DFT results

monoclinic ordered Sn₀.₅Ge₀.₅Sb₂TeS₃ (Cm) was studied in SevenNet-0 (machine-learned potential) (remark: doubtful: it includes the strain energy of another functional's geometry), where its energy of mixing from SnGeSb4Te8 and SnGeSb4S8 in the Cm structure equals -1.993 meV/atom.